crystal  symmetry  functional  formation enthalpy [eV atom⁻¹]
CrNi15Si24  P3m1  r2SCAN  -0.3